DFT results

Formula  Space group  Functional  Lowest optical phonon at the zone centre (negative if imaginary) [cm⁻¹]
Ti2GeO  #160  HSE06 hybrid DFT  99.38